Task: estimate the r2SCAN meta-GGA result for Al<sub>2</sub>CoTh in Cmcm.
Answer: E<sub>f</sub> -0.45 eV/atom

Q: What does r2SCAN+rVV10 give for F<sub>5</sub>IRu in P-1?
A: The E<sub>f</sub> is -1.62 eV/atom.

Q: What does r2SCAN meta-GGA give for Sc6Fe14Co8Al in Fm-3m?
A: The E<sub>f</sub> is -0.19 eV/atom.

Q: What does DFT (PBE) give for AsHf in P6<sub>3</sub>/mmc?
A: The E<sub>f</sub> is -0.95 eV/atom.